Be₂SnSiP₄ (space group I4̄) by LDA -> reciprocal of the direction-averaged inverse hole effective mass 0.261 m_e
Na₂Ca₂SbBi (space group P4mm) by AK13 (remark: doubtful) -> reciprocal of the direction-averaged inverse hole effective mass 1.814 m_e
Mg4SnSe5 (space group Immm) by PBEsol+D3(BJ) -> reciprocal of the direction-averaged inverse hole effective mass 0.212 m_e
Mg₂HgZn₂Te₅ (space group R3m) by r2SCAN+D3(BJ)+SOC -> reciprocal of the direction-averaged inverse hole effective mass 0.203 m_e
K₂SnPbF₆ (space group Pm) by LDA (remark: doubtful) -> reciprocal of the direction-averaged inverse hole effective mass 2.475 m_e
Ba₈SiGe₃O₁₆ (space group Pm) by r2SCAN+rVV10 (remark: doubtful) -> reciprocal of the direction-averaged inverse hole effective mass 3.196 m_e
Hf₂ZrS₄Se₂ (space group Cm) by r2SCAN+rVV10 -> reciprocal of the direction-averaged inverse hole effective mass 0.356 m_e
Na₃F₂Cl (space group P3̄m1) by MS1 (remark: doubtful) -> reciprocal of the direction-averaged inverse hole effective mass 1.239 m_e
Li2AgPO4 (space group I-42m) by r2SCAN (remark: doubtful) -> reciprocal of the direction-averaged inverse hole effective mass 1.570 m_e
SrBeSbH (space group P3m1) by SOGGA11 -> reciprocal of the direction-averaged inverse hole effective mass 1.433 m_e, G_VRH 34.94 GPa, Young's modulus (Voigt–Reuss–Hill average) 82.31 GPa, elastic modulus C11 104.2 GPa, elastic modulus C12 20.41 GPa
AgZnAsO₄ (space group I4̄) by r2SCAN (remark: doubtful) -> reciprocal of the direction-averaged inverse hole effective mass 2.168 m_e
B₅N₃PAs (space group Imm2) by BLYP (remark: doubtful) -> reciprocal of the direction-averaged inverse hole effective mass 0.304 m_e